{"formula": "monoclinic Ca2WMoO6", "sg": "C2/m", "xc": "hybrid DFT (HSE06)", "calculated minimum direct band gap [eV]": 0.93}
{"formula": "tetragonal Ag2ScGaSe4", "sg": "I-4", "xc": "r2SCAN+rVV10", "calculated minimum direct band gap [eV]": 1.90}
{"formula": "orthorhombic MgCdPu2O8", "sg": "Cmmm", "xc": "hybrid DFT (HSE06)", "calculated minimum direct band gap [eV]": 2.44}
{"formula": "monoclinic Rb2Na2CeO4", "sg": "C2/m", "xc": "hybrid DFT (HSE06)", "calculated minimum direct band gap [eV]": 3.73, "calculated band gap with SOC [eV]": 3.61}
{"formula": "orthorhombic Rb2BaIrO5", "sg": "Immm", "xc": "hybrid DFT (HSE06)", "calculated minimum direct band gap [eV]": 2.02}
{"formula": "Na2Tl2PdO6", "sg": "C2/m", "xc": "hybrid DFT (HSE06)", "calculated minimum direct band gap [eV]": 2.87, "calculated band gap with SOC [eV]": 2.74, "calculated lowest direct bandgap including spin-orbit interaction [eV]": 2.87}
{"formula": "trigonal Rb3CeU2O9", "sg": "P3m1", "xc": "hybrid DFT (HSE06)", "calculated minimum direct band gap [eV]": 2.89}
{"formula": "NaAgZnCl4", "sg": "Imma", "xc": "DFT (r2SCAN)", "calculated minimum direct band gap [eV]": 2.84}
{"formula": "orthorhombic K3LiAs2O7", "sg": "C222_1", "xc": "hybrid DFT (HSE06)", "calculated minimum direct band gap [eV]": 5.81, "calculated band gap with SOC [eV]": 5.77}
{"formula": "KPmO2", "sg": "R-3m", "xc": "hybrid DFT (HSE06)", "remark": "4f levels left out", "calculated minimum direct band gap [eV]": 5.32}
{"formula": "trigonal Mg2VO3", "sg": "P-3m1", "xc": "hybrid DFT (HSE06)", "calculated minimum direct band gap [eV]": 3.41}
{"formula": "rhombohedral TlIn2PuI6", "sg": "R3", "xc": "r2SCAN+U", "calculated minimum direct band gap [eV]": 1.14, "calculated band gap with SOC [eV]": 1.25}
{"formula": "orthorhombic Ca3BiP", "sg": "Pnma", "xc": "hybrid DFT (HSE06)", "calculated minimum direct band gap [eV]": 1.45, "calculated band gap with SOC [eV]": 1.11, "calculated lowest direct bandgap including spin-orbit interaction [eV]": 1.11}
{"formula": "monoclinic Sr2CeRhO6", "sg": "P2_1/c", "xc": "hybrid DFT (HSE06)", "calculated minimum direct band gap [eV]": 1.58}
{"formula": "SrTeO3", "sg": "P21/c", "xc": "hybrid DFT (HSE06)", "calculated minimum direct band gap [eV]": 5.11, "calculated band gap with SOC [eV]": 4.97, "calculated lowest direct bandgap including spin-orbit interaction [eV]": 5.09}
{"formula": "orthorhombic Ag3VF8", "sg": "C222", "xc": "hybrid DFT (HSE06)", "calculated minimum direct band gap [eV]": 0.37}